Calculated properties

## CsCl-type HfIr
DFT-PBEsol results
enthalpy of formation: -0.85 eV atom⁻¹
measured: HfIr (phase not stated): formation enthalpy = -1.016 eV/atom (crystal structure not reported)

## tetragonal SbSO (space group I4/mmm, tetragonal)
MACE-MPA-0 (machine-learned potential) results
enthalpy of formation: -0.80 eV atom⁻¹

## rhombohedral AsAl2CNO (space group R-3m, rhombohedral)
DFT-PBEsol results
enthalpy of formation: -0.66 eV atom⁻¹

## tetragonal Cs5AuO2Te (space group P4/mmm, tetragonal)
LAK results
enthalpy of formation: -1.24 eV atom⁻¹